First-principles data

According to rev-vdW-DF2, an ordered monolayer of the thiol C4H10S (R-SH → RS* + ½ H2, R = butyl) on adsorbate-free Co(0001) surface (remark: this kind of calculation missed its lab check) has an energetically most favorable coverage on a per-molecule basis (out of 3.81, 4.76 and 5.44) of 3.81 molecules/nm².